DFT results

Q: What does r2SCAN give for a (100)-oriented surface of Gd₃MgO (space group Pm3̄m)?
A: The molecular H₂ adsorption energy (DFT, r2SCAN) is -0.20 eV.

Q: What does an optimally tuned hybrid (PBE-based, with a spin-orbit correction) give for CuBC₄N₄ (space group P4̄3m)?
A: The calculated optimally tuned hybrid-functional separation between the lowest direct gap and the fundamental gap is 0.13 eV.